Simulation summary

Compound	Symmetry	Functional	Mean width of the phonons, as a share of their frequency, in r2SCAN at 300 K [%]
K3Au3Sb2	R-3m	Boltzmann equation in r2SCAN	23.0
ScGaBr	P-3m1, trigonal	Boltzmann equation in r2SCAN+rVV10	1.6